Calculated properties

Task: estimate the DLPNO-CCSD(T)/CBS//B3LYP-D4 plus ωB97M-V/SMD solvation result for the oxidation of the Si-Si bond in the silicon cluster model SiH2(OH)-SiH2SiH3 by H2O2 in aqueous solution (3 further explicit waters, etchant at 1 mol/L, multistep oxidation) (remark: this method missed its lab check).
Answer: Gibbs energy barrier at 25 °C (largest rise from the reactants or any minimum reached first) 107.4 kJ/mol and log10 of the Eyring rate per bond in s⁻¹ (25 °C, 1 mol/L of etchant) -6.0

Q: What does ωB97M-V/SMD//B3LYP-D4 give for aqueous-phase scission of the silicon–oxygen bond in Si(OSiH3)2(OH)-OH (a molecular model for SiO2) by the F⁻ ion (3 further explicit waters, etchant at 1 mol/L, an alternative to the lowest path found, associative path) (remark: this method missed its lab check)?
A: The Gibbs energy barrier at 25 °C (largest rise from the reactants or any minimum reached first) is 89.6 kJ/mol.

Task: estimate the LC-ωPBE-D3(BJ)/SMD//B3LYP-D4 result for H3O⁺-assisted cleavage of the Ti–N bond in Ti(OH)3-NHTi(OH)3 (a model cluster for the oxidized titanium nitride surface) by HF in water (3 further explicit waters, etchant at 1 mol/L, its parts already together, a path on which the metal first binds the new group) (remark: this method missed its lab check; the metal has fewer neighbors than in many solids, so may react far more easily than its film; the metal may hold too few waters; ωB97M-V's barriers on metals are below measured ones; forms with a further bridge, which can be much lower, were left out).
Answer: Gibbs energy barrier at 25 °C (largest rise from the reactants or any minimum reached first) 27.4 kJ/mol and log10 of the Eyring rate per bond in s⁻¹ (25 °C, 1 mol/L of preassociated etchant) 8.0

Q: What does r2SCAN-D4/SMD//B3LYP-D4 give for the solution-phase oxidation by HO2⁻ of the Si–Si linkage in SiHF2–SiH3 (a cluster mimicking silicon, with water as solvent) (3 further explicit waters, etchant at 1 mol/L, a second alternative to the lowest path found, multistep oxidation) (remark: this method missed its lab check; rough, as a constrained structure stands in for a saddle)?
A: The Gibbs energy barrier at 25 °C (largest rise from the reactants or any minimum reached first) is 60.4 kJ/mol.

Task: estimate the ωB97M-V/SMD//B3LYP-D4 result for aqueous-phase HCl attack cleaving the Nb–N linkage of the NbO(OH)2-NHNbO(OH)2 cluster representing an oxidized niobium nitride surface (3 further explicit waters, etchant at 1 mol/L, its parts already together, a path on which the metal first binds the new group) (remark: this method missed its lab check; rough, as its top isn't a saddle; the metal has fewer neighbors than in many solids, so may react far more easily than its film; the metal may hold too few waters; ωB97M-V's barriers on metals are below measured ones; forms with a further bridge, which can be much lower, were left out).
Answer: Gibbs energy barrier at 25 °C (largest rise from the reactants or any minimum reached first) 31.7 kJ/mol and log10 of the Eyring rate per bond in s⁻¹ (25 °C, 1 mol/L of preassociated etchant) 7.2

Q: What does r2SCAN-D4/SMD//B3LYP-D4 give for the aqueous cleavage of the Si-N bond of Si(NH2)2(OH)-NHSiH3 (a cluster model of silicon nitride) by HF with HCl (3 further explicit waters, etchant at 1 mol/L, its parts already together, an alternative to the lowest path found, associative path) (remark: this method missed its lab check; the vibrations don't confirm a saddle; ωB97M-V's Si-N barriers are far below those from measured etch rates)?
A: The Gibbs energy barrier at 25 °C (largest rise from the reactants or any minimum reached first) is 33.9 kJ/mol.

Task: estimate the DLPNO-CCSD(T)/CBS//B3LYP-D4 plus ωB97M-V/SMD solvation result for the aqueous cleavage of the Si-H bond of Si(SiH3)2(OH)-H (a cluster model of silicon) by HF (3 further explicit waters, etchant at 1 mol/L, associative path) (remark: this method missed its lab check).
Answer: Gibbs energy barrier at 25 °C (largest rise from the reactants or any minimum reached first) 76.3 kJ/mol and log10 of the Eyring rate per bond in s⁻¹ (25 °C, 1 mol/L of etchant) -0.6

Task: estimate the LC-ωPBE-D3(BJ)/SMD//B3LYP-D4 result for aqueous-phase scission of the tungsten–oxygen bond in WO2(OH)-OWO2OH (a molecular model for WO3) by the F⁻ ion (3 further explicit waters, etchant at 1 mol/L, a path on which the metal first binds the new group) (remark: this method missed its lab check; the metal has fewer neighbors than in many solids, so may react far more easily than its film; the metal may hold too few waters; ωB97M-V's barriers on metals are below measured ones; forms with a further bridge, which can be much lower, were left out).
Answer: Gibbs energy barrier at 25 °C (largest rise from the reactants or any minimum reached first) 38.6 kJ/mol and log10 of the Eyring rate per bond in s⁻¹ (25 °C, 1 mol/L of etchant) 6.0